Calculated properties

Hf (P6₃/mmc), K diffusing by the vacancy mechanism, on Hf's site, paired with a vacancy of Hf; r2SCAN meta-GGA; local magnetic moment on K in the most stable configuration: 0 Bohr magnetons; ground-state relaxation volume: 1.0 Å^3; nearest potassium-hafnium separation in the lowest-energy state: 3.00 angstrom